Simulation summary

amorphous InGaZnO4 quenched at 270 K/ps, O atom (bonded to 2 In and 1 Ga at 1.82 to 2.32 Å), defect-free, quenched sample 6 | HSE06 on r2SCAN geometries (remark: such values missed their lab check; a learned potential made the glass; the sign means little, as η is near 1) | ¹⁷O quadrupole coupling C_Q (eQV_zz/h) -5.02 MHz